DFT results

Task: estimate the r2SCAN result for orthorhombic F2IKO2 (#29).
Answer: highest polar longitudinal frequency 858 cm-1

Q: What does r2SCAN and r2SCAN+rVV10 give for rhombohedral KPrS2 (#166)?
A: The highest polar longitudinal frequency is 295 cm-1.

Q: What does r2SCAN give for orthorhombic S4SrY2 (#62)?
A: The highest polar longitudinal frequency is 364 cm-1.

Q: What does r2SCAN give for monoclinic MoO33Ta12 (#5)?
A: The highest polar longitudinal frequency is 1039 cm-1.

Q: What does r2SCAN and r2SCAN+rVV10 give for trigonal MoTe6W2 (#156)?
A: The highest polar longitudinal frequency is 293 cm-1.

Task: estimate the r2SCAN and r2SCAN+rVV10 result for trigonal Bi2Cl9Cs3 (#164).
Answer: highest polar longitudinal frequency 290 cm-1

Q: What does r2SCAN give for HgZnS2 (Pmn21)?
A: The highest polar longitudinal frequency is 326 cm-1.

Q: What does r2SCAN and r2SCAN+rVV10 give for orthorhombic Ca3MgTe4 (#65)?
A: The highest polar longitudinal frequency is 241 cm-1.

Q: What does r2SCAN give for orthorhombic C2LaNaO6 (#26)?
A: The highest polar longitudinal frequency is 1560 cm-1.

Task: estimate the r2SCAN result for monoclinic Ca2F8SrZn (#10).
Answer: highest polar longitudinal frequency 460 cm-1

Q: What does r2SCAN and HSE06 give for trigonal O15Ru4Sr5 (#165)?
A: The highest polar longitudinal frequency is 779 cm-1.

Task: estimate the r2SCAN and HSE06 result for perovskite CuSeO3 (Pnma).
Answer: highest polar longitudinal frequency 844 cm-1

Q: What does r2SCAN and r2SCAN+rVV10 give for monoclinic S3SeSr4 (#12)?
A: The highest polar longitudinal frequency is 279 cm-1.

Task: estimate the r2SCAN and r2SCAN+rVV10 result for tetragonal AgCdCuSiTe4 (#82).
Answer: highest polar longitudinal frequency 357 cm-1

Task: estimate the r2SCAN and r2SCAN+rVV10 result for beta-GeS2 (#14).
Answer: highest polar longitudinal frequency 455 cm-1

Task: estimate the r2SCAN result for orthorhombic BaMgO5Y2 (#71).
Answer: highest polar longitudinal frequency 851 cm-1